First-principles data

crystal  system  functional  remark  thermodynamically stable charge state for all Fermi levels in the gap of amorphous In₂O₃ [e]
oxygen vacancy with incorporated hydrogen near the interface between amorphous HfO₂ and the amorphous In₂O₃ beneath it  a-In₂O₃ side of interface 1, d = 0.6 Å  HSE06 hybrid DFT  one site in one model; shallow levels aren't counted; the passivant doesn't stay bonded at the defect; includes a wider rearrangement of the stack  3